Calculated properties

S3SeSn2Sr2 (I4/mmm); PBEsol; mean atomic volume: 26.0 Å³/atom
CaPbTe2 (P4/mmm); PET-OMAD-S (machine-learned potential); mean atomic volume: 32.5 Å³/atom